DFT results

At the r²SCAN+rVV10 level, monoclinic Mg4Sc3Sb2N9 [C2/m, monoclinic] shows a theoretical density of 5.13 g/cm³, a decomposition energy (negative if stable) of 49 meV/atom and a cohesive energy of the solid of 4.92 eV/atom. According to r²SCAN, monoclinic CaSm2Ga2O7 [Cc, monoclinic] has a theoretical density of 6.81 g/cm³. At the r²SCAN level, tetragonal Ru2MnSn [I4/mmm, tetragonal] shows a theoretical density of 10.43 g/cm³, a decomposition energy (negative if stable) of 29 meV/atom, a cohesive energy of the solid of 4.96 eV/atom and a density of states at the Fermi level of 0.52 per eV per atom. According to r²SCAN, tetragonal YZr2N3 [P4/nmm, tetragonal] has a theoretical density of 6.76 g/cm³, a decomposition energy (negative if stable) of 46 meV/atom, a cohesive energy of the solid of 6.90 eV/atom and a density of states at the Fermi level of 0.28 per eV per atom. At the r²SCAN+rVV10 level, monoclinic GeSi4H2Br [C2/m, monoclinic] shows a theoretical density of 2.71 g/cm³ and a cohesive energy of the solid of 3.77 eV/atom. According to r²SCAN, tetragonal LaPd6Sn [P4/mmm, tetragonal] has a theoretical density of 10.76 g/cm³, a decomposition energy (negative if stable) of 19 meV/atom, a cohesive energy of the solid of 4.62 eV/atom and a density of states at the Fermi level of 0.24 per eV per atom. At the r²SCAN level, rhombohedral Nb16CuGe4C8Se8 [R3m, rhombohedral] shows a theoretical density of 7.07 g/cm³, a decomposition energy (negative if stable) of 21 meV/atom, a cohesive energy of the solid of 6.23 eV/atom and a density of states at the Fermi level of 0.30 per eV per atom. At the r²SCAN level, trigonal AlSiC2 [P-3m1, trigonal] shows a theoretical density of 3.10 g/cm³, a decomposition energy (negative if stable) of 229 meV/atom and a cohesive energy of the solid of 5.89 eV/atom. According to r²SCAN+U, NaLiCa2Mn2V4(PO4)6 [P1] has a theoretical density of 3.66 g/cm³ and a decomposition energy (negative if stable) of 33 meV/atom. According to r²SCAN+rVV10, tetragonal La3Bi5O8I8 [P4mm, tetragonal] has a theoretical density of 7.15 g/cm³, a decomposition energy (negative if stable) of 10 meV/atom and a cohesive energy of the solid of 4.33 eV/atom. According to r²SCAN+rVV10, rhombohedral Cu2Ti8Se16I [R3m, rhombohedral] has a theoretical density of 4.62 g/cm³, a decomposition energy (negative if stable) of 53 meV/atom, a cohesive energy of the solid of 4.54 eV/atom and a density of states at the Fermi level of 0.34 per eV per atom. At the r²SCAN level, Na2Al2Te3S [Cmcm] shows a theoretical density of 3.90 g/cm³, a decomposition energy (negative if stable) of 45 meV/atom and a cohesive energy of the solid of 3.33 eV/atom. According to r²SCAN+rVV10, cinnabar HgTe [P3_121, trigonal] has a theoretical density of 8.84 g/cm³, a decomposition energy (negative if stable) of 9 meV/atom and a cohesive energy of the solid of 1.78 eV/atom. Measurements on HgTe (F-43m) find a cohesive energy of 1.65 eV per atom. Measurements on HgTe (zincblende, F-43m) find a density of 8.21 g/cm³. At the r²SCAN level, orthorhombic AgSO4 [Pnma, orthorhombic] shows a theoretical density of 4.18 g/cm³, a decomposition energy (negative if stable) of -14 meV/atom and a cohesive energy of the solid of 3.87 eV/atom. According to GGA-PBEsol, TiVMoN3 [R3] has a theoretical density of 7.14 g/cm³, a decomposition energy (negative if stable) of 7 meV/atom and a density of states at the Fermi level of 0.09 per eV per atom. At the r²SCAN level, trigonal La3MgGa3Ge2O14 [P321, trigonal] shows a theoretical density of 5.56 g/cm³, a decomposition energy (negative if stable) of 36 meV/atom and a cohesive energy of the solid of 5.70 eV/atom. According to r²SCAN, tetragonal TaMoSb [P4/nmm, tetragonal] has a theoretical density of 10.70 g/cm³, a decomposition energy (negative if stable) of 165 meV/atom, a cohesive energy of the solid of 5.39 eV/atom and a density of states at the Fermi level of 0.73 per eV per atom. According to r²SCAN, hcp Ag [P63/mmc] has a theoretical density of 10.33 g/cm³, a decomposition energy (negative if stable) of 6 meV/atom, a cohesive energy of the solid of 2.86 eV/atom and a density of states at the Fermi level of 0.27 per eV per atom. Experimentally, Ag (Fm-3m) has a density of 10.5 g/cm³ (bulk) and a cohesive energy of 284 kJ/mol (heat of sublimation). According to r²SCAN+rVV10, rhombohedral ordered Mg0.5Hg0.5O [R-3m, rhombohedral] has a theoretical density of 8.12 g/cm³, a decomposition energy (negative if stable) of 1 meV/atom and a cohesive energy of the solid of 3.80 eV/atom. According to r²SCAN, rhombohedral AuGaO2 [R-3m, rhombohedral] has a theoretical density of 10.26 g/cm³, a decomposition energy (negative if stable) of -3 meV/atom and a cohesive energy of the solid of 4.28 eV/atom. According to r²SCAN, Zr6C5 [C2/m] has a theoretical density of 6.39 g/cm³, a decomposition energy (negative if stable) of -15 meV/atom, a cohesive energy of the solid of 7.54 eV/atom and a density of states at the Fermi level of 0.23 per eV per atom. According to r²SCAN, CoPt [P63/mmc] has a theoretical density of 15.72 g/cm³, a cohesive energy of the solid of 5.29 eV/atom and a density of states at the Fermi level of 0.724 per eV per atom. As measured, CoPt (P4/mmm) has a density of 15.5 g/cm³ (equiatomic permanent-magnet alloy). According to GGA-PBEsol, tetragonal W3Al [P4/nmm, tetragonal] has a theoretical density of 15.59 g/cm³, a decomposition energy (negative if stable) of 37 meV/atom and a density of states at the Fermi level of 0.54 per eV per atom. According to r²SCAN+rVV10, tetragonal SnS2 [I-42d, tetragonal] has a theoretical density of 3.75 g/cm³ and a cohesive energy of the solid of 3.62 eV/atom. Measurements on SnS2 (P-3m1) find a cohesive energy of 3.49 eV per atom (heats of formation). Measurements on SnS2 (berndtite, P-3m1) find a density of 4.5 g/cm³ (synthetic). According to r²SCAN, monoclinic ScHf3N5 [P2_1/m, monoclinic] has a theoretical density of 9.22 g/cm³ and a cohesive energy of the solid of 7.12 eV/atom. At the r²SCAN level, CO2-I shows a theoretical density of 1.68 g/cm³, a decomposition energy (negative if stable) of -208 meV/atom and a cohesive energy of the solid of 5.80 eV/atom. Experimentally, it has a density of 1.56 g/cm³ (solid, solid). At the r²SCAN level, orthorhombic YPtIn2 [Cmcm, orthorhombic] shows a theoretical density of 9.70 g/cm³, a decomposition energy (negative if stable) of -5 meV/atom, a cohesive energy of the solid of 4.54 eV/atom and a density of states at the Fermi level of 0.36 per eV per atom. At the r²SCAN level, CuP [Pbca] shows a theoretical density of 5.47 g/cm³, a decomposition energy (negative if stable) of 67 meV/atom, a cohesive energy of the solid of 3.72 eV/atom and a density of states at the Fermi level of 0.19 per eV per atom. According to r²SCAN, WSi2 [C2/m] has a theoretical density of 9.92 g/cm³, a decomposition energy (negative if stable) of 39 meV/atom, a cohesive energy of the solid of 6.04 eV/atom and a density of states at the Fermi level of 0.05 per eV per atom. Experimentally, WSi2 (tetragonal, I4/mmm) has a density of 9.857 g/cm³. At the r²SCAN level, triclinic Mg5Tc2N8 [P1, triclinic] shows a theoretical density of 3.50 g/cm³ and a cohesive energy of the solid of 4.58 eV/atom. According to r²SCAN, hexagonal Si3TeO9 [P6_3/m, hexagonal] has a theoretical density of 3.12 g/cm³, a decomposition energy (negative if stable) of 46 meV/atom and a cohesive energy of the solid of 5.55 eV/atom. At the r²SCAN level, NaNi34Zn23GaGe5 [Cmmm] shows a theoretical density of 8.81 g/cm³, a decomposition energy (negative if stable) of 40 meV/atom, a cohesive energy of the solid of 3.59 eV/atom and a density of states at the Fermi level of 0.37 per eV per atom.